DFT results

At the r2SCAN level, CaZnAsH (R-3m) shows a formation enthalpy of -0.81 eV atom⁻¹. At the r2SCAN level, PbSn3TeSe3 (Amm2) shows a formation enthalpy of -0.43 eV atom⁻¹.